Calculated properties

1. amorphous SiTiON (32.8 at.% Si, 2.1 at.% Ti, 56 at.% O and 9.1 at.% N): HSE06 hybrid DFT (remark: a learned potential made the glass) calculated band gap including tail states 4.085 eV
2. amorphous aluminum silicon titanium oxide (Al0.46Si0.44Ti0.1O1.77): HSE06 hybrid DFT (remark: a learned potential made the glass) calculated band gap including tail states 4.553 eV
3. amorphous Si-Sr-O (cation ratio Si:Sr = 95:5): HSE06 hybrid DFT (remark: a learned potential made the glass) calculated band gap including tail states 5.763 eV
4. amorphous YSiAlTiON (17 at.% Y, 13.9 at.% Si, 5.4 at.% Al, 2.3 at.% Ti, 51.5 at.% O and 9.8 at.% N): HSE06 hybrid DFT (remark: a learned potential made the glass) calculated band gap including tail states 4.133 eV